Simulation summary

| Compound | Case | Functional | Remark | Result |
|---|---|---|---|---|
| polar orthorhombic (Pca21) HfO2 with Si on 6.25% of the cation sites | (001) film at +1% biaxial strain, one quasi-random Hf30Si2O64 cell, single domain, axis 1 the long one and 3 along the polarization as counted from fluorite | r²SCAN+rVV10 | the polar phase is strongly distorted | clamped-ion contribution to the piezoelectric constant e33 0.47 C/m²; internal-strain contribution to the piezoelectric constant e33 -2.35 C/m²; clamped-ion elastic stiffness constant c33 460 GPa |
| SiMe3Cl adsorbed on a free sheet of graphene | coverage 0.77 per nm², intact | r²SCAN+rVV10 | not checked against measurements | binding energy to the surface (negative if bound) -0.36 eV |
| V_O defect in amorphous In-Ga-Zn oxide, In/Ga/Zn = 2/3/1 | 174-atom sample no. 8, Fermi level at the conduction band minimum, against ½O2 | DFT-r2SCAN | a learned potential made the glass; not checked against measurements | lowest defect formation energy over all sites, charge state 0 2.58 eV |
| Cl adatom on I-precovered, Si-terminated NbSi₂(101̄2) (5.2 I/nm²) | 1.53 nm² cell | rev-vdW-DF2 | - | shortest interfacial Cl–Si bond, adsorbate Cl to surface Si 2.12 Å |
| w-AlN | Cl replacing N (Cl(N)), neutral, Cl relaxed off the site, 1e20 defects/cm³, averaged over directions | HSE06 (partly with r²SCAN force constants) + T-matrix and Boltzmann transport | the same calculation in r2SCAN missed its lab check; the change in the bonds probably reaches beyond the atoms calculated | lattice contribution to thermal conductivity at 300 K including boundary scattering with L_b = 20 nm 24.5 W/(m·K); lattice contribution to thermal conductivity at 300 K including boundary scattering with L_b = 100 nm 44.0 W/(m·K); lattice contribution to thermal conductivity at 300 K including boundary scattering with L_b = 1000 nm 61.1 W/(m·K) |
| otherwise H-covered Si(001)-2×1 | reaction Si2H6(g) → Si2H5* + H* (dissociative adsorption; Si2H5 goes to the Ge atom and H to the Si atom) at the two atoms of one dimer (bare Si and bare Ge), 2.36 nm² cell | transition-state theory on rev-vdW-DF2//r²SCAN+rVV10 | r2SCAN+rVV10 missed its lab check on barriers | log10 k (s⁻¹) for barrier crossing from the adsorbed state, 800 °C 11.0; log10 k (s⁻¹) for barrier crossing from the adsorbed state, 1000 °C 11.2 |
| amorphous HfO2 with 6.7 OH per nm² | (cyclopentadienyl)tris(dimethylamido)hafnium adsorbed on a full inhibitor layer of butylamine (bound by BuNH2 + OH* → C4H10N* + H2O; 4.2 per nm²), 1.19 nm² cell | r²SCAN+rVV10 | one patch of a glass that a learned potential made | closest Hf···H contact, Hf of the molecule to H of an inhibitor 3.31 Å; h(Hf) of the precursor above the uppermost heavy atom of the unperturbed layer 1.7 Å; Bader net charge of the adsorbate 0.01 e |
| corundum (Al₂O₃) | vacant Al site (Va(Al)), in its lowest form at each charge | DD-r²SCAN | the supercell may bias an open shell's anisotropy; not checked against measurements | slope of defect formation energy vs. (001) biaxial tensile strain, charge state -1, Fermi level at VBM -166 meV/%; strain derivative of the defect formation energy for uniaxial stress along [100] (tensile strain positive), charge state -1, E_F at the VBM, minimum over defect orientations -75 meV/%; maximum strain derivative of the defect formation energy over orientations, uniaxial tension along [100], charge state -1, Fermi level at the VBM -47 meV/% |
| amorphous InGaZnO₄ | O atom (bonded to 2 Ga and 1 Zn; to 1 In, 2 Ga and 1 Zn without the defect; 3.00 Å from the defect) at interstitial H (charge +1; as a hydroxyl; nearest metals Ga at 2.5 Å, In at 2.6 Å, In at 2.7 Å, In at 2.9 Å and Ga at 2.9 Å) | DFT-r2SCAN | such values missed their lab check; a learned potential made the glass; includes a lasting rearrangement of the glass | NQCC C_Q for ¹⁷O 4.54 MHz; EFG asymmetry parameter η 0.83 |
| Hf(N(CH3)2)Cp adsorbed on Hf/N-terminated HfN(100) | - | optB88-vdW//rev-vdW-DF2 | the same calculation in rev-vdW-DF2 missed its lab check; the program warned about an electronic state | energy of formation from Hf(s), CH₄(g), NH₃(g) and H₂(g) 4.35 eV |
| ferroelectric Pca2_1 Hf₀.₅Zr₀.₅O₂(001) film sandwiched between Hf-terminated HfN(111) electrodes under short-circuit conditions | 8 cation planes thick, ordered alloy, rock-salt HfN strained to fit the film, abrupt single-domain model, polarization counted from cubic fluorite | r²SCAN+rVV10 | not checked against measurements; the electrode is strained by up to 5.3%; the film became distorted at an interface | internal electric field along the film normal (positive along the polarization) -1.9 MV/cm |
| face-centered cubic La | r2SCAN structure | r²SCAN+SOC | the structure isn't fully relaxed; the lattice has imaginary phonons at 295 K in one or more functionals | ballistic conductance per unit area across the (001) plane 0.920 ×10¹⁵ S/m²; ballistic conductance per unit area across the (110) plane 0.905 ×10¹⁵ S/m²; ballistic conductance per unit area across the (111) plane 0.924 ×10¹⁵ S/m² |